Computed values

formula, symmetry, system, method, remark, result
magnesium acetylide, "P42/mnm, no. 136", "(001) biaxial strain, ε = +1.6%", PBEsol, -, strong optical absorption onset E_onset at 10 μm⁻¹ 4.451 eV; spectral reflectance at 589 nm 15.56 %; n(589 nm) 2.303; extinction coefficient at 589 nm 0.000; n(193 nm) 1.718; extinction coefficient at 193 nm 1.928
SrB2PtO6, "R-3, no. 148", -, LAK, -, strong optical absorption onset E_onset at 10 μm⁻¹ 3.147 eV; spectral reflectance at 589 nm 14.11 %; n(589 nm) 2.203; extinction coefficient at 589 nm 0.000; n(193 nm) 1.312; extinction coefficient at 193 nm 0.573
Tl6WO12, "R-3, no. 148", -, revPBE0, -, strong optical absorption onset E_onset at 10 μm⁻¹ 3.392 eV; spectral reflectance at 589 nm 18.09 %; n(589 nm) 2.480; extinction coefficient at 589 nm 0.002; n(193 nm) 1.918; extinction coefficient at 193 nm 1.307
cadmium titanate, "Pnma, no. 62", -, mBJ, -, strong optical absorption onset E_onset at 10 μm⁻¹ 3.487 eV; spectral reflectance at 589 nm 17.30 %; n(589 nm) 2.425; extinction coefficient at 589 nm 0.000; n(193 nm) 1.849; extinction coefficient at 193 nm 1.208
double perovskite strontium aluminum tantalate, -, "(110) biaxial strain, ε = +1.5%", r²SCAN, -, strong optical absorption onset E_onset at 10 μm⁻¹ 4.816 eV; spectral reflectance at 589 nm 12.65 %; n(589 nm) 2.104; extinction coefficient at 589 nm 0.000; n(193 nm) 1.670
Cu2GeSSe2, "Cmc21, no. 36", -, PBEsol, -, strong optical absorption onset E_onset at 10 μm⁻¹ 0.916 eV; spectral reflectance at 589 nm 35.63 %; n(589 nm) 3.218; extinction coefficient at 589 nm 1.485; n(193 nm) 2.209; extinction coefficient at 193 nm 1.796
Na3Ag3Bi2, "R-3m, no. 166", -, evGW@r2SCAN, -, strong optical absorption onset E_onset at 10 μm⁻¹ 1.056 eV; spectral reflectance at 589 nm 56.23 %; n(589 nm) 3.822; extinction coefficient at 589 nm 3.417; n(193 nm) 0.873; extinction coefficient at 193 nm 1.579
zinc selenate, "I41/a, no. 88", -0.75% uniaxial strain parallel to [100], r2SCAN+D3(BJ), -, strong optical absorption onset E_onset at 10 μm⁻¹ 4.409 eV; spectral reflectance at 589 nm 10.97 %; n(589 nm) 1.991; extinction coefficient at 589 nm 0.000; n(193 nm) 1.986; extinction coefficient at 193 nm 0.557
HfO3, "Cmcm, no. 63", "(010) biaxial strain, ε = +1%", r2SCAN+D3(BJ), -, strong optical absorption onset E_onset at 10 μm⁻¹ 6.344 eV; spectral reflectance at 589 nm 11.34 %; n(589 nm) 2.015; extinction coefficient at 589 nm 0.000; n(193 nm) 2.692
Rb2LaYO4, "P2/m, no. 10", -, PBEsol, -, strong optical absorption onset E_onset at 10 μm⁻¹ 4.171 eV; spectral reflectance at 589 nm 12.20 %; n(589 nm) 2.074; extinction coefficient at 589 nm 0.000; n(193 nm) 2.084; extinction coefficient at 193 nm 0.910
orthorhombic BaCu2Se2, -, "(001) biaxial strain, ε = +1.5%", r²SCAN, -, strong optical absorption onset E_onset at 10 μm⁻¹ 2.118 eV; spectral reflectance at 589 nm 30.33 %; n(589 nm) 3.383; extinction coefficient at 589 nm 0.462; n(193 nm) 2.288; extinction coefficient at 193 nm 1.935
MnPb3O8, "R-3m, no. 166", -, BEEF-vdW, doubtful: it relaxed to a cell whose proportions differ from the given one's by over 8%, strong optical absorption onset E_onset at 10 μm⁻¹ 1.826 eV; spectral reflectance at 589 nm 30.21 %; n(589 nm) 3.233; extinction coefficient at 589 nm 0.782; n(193 nm) 1.582; extinction coefficient at 193 nm 0.846